Simulation summary

1. SrPbSO$_{6}$ [P312, #149]: r2SCAN+rVV10 calculated band gap 2.01 eV
2. TiMo$_{2}$Si$_{2}$C$_{5}$ [P3m1, #156]: HSE calculated band gap 0.00 eV
3. eta-AuSn$_{4}$ [Ccce, #68], -0.8% uniaxial strain along [001]: HSE calculated band gap 0.00 eV
4. Pb$_{3}$SSe$_{2}$ [I4/mmm, #139]: DD-r2SCANH+SOC calculated band gap 0.23 eV
5. TlScF6 [R-3], at 20 GPa: r²SCAN calculated band gap 4.73 eV
6. Ru2NiAl3 [P-3m1], +4.5% biaxial strain in the (0001) plane: vdW-DF3-opt2 calculated band gap 0.00 eV
7. GePb2Si2C4Sn [P1], -1% uniaxial strain along [001]: DD-PBE0 calculated band gap 1.04 eV
8. Ag2SnGeBr6 [R3]: r²SCAN calculated band gap 2.92 eV